{"formula": "Al2InGaTe2Se2", "sg": "Pm", "xc": "HSE06+D3", "mixing energy relative to In₃GaTe₂Se₂ and Al₃GaTe₂Se₂ in the R3m structure [meV/atom]": -7.317}